DFT results

1. NiMnAl2O6 [R3]: r2SCAN+U rigidity modulus 136.9 GPa, elastic modulus (E) 344 GPa
2. CaY2H6 [I4/mmm]: DFT-r2SCAN atomic volume 12.1 Å3/atom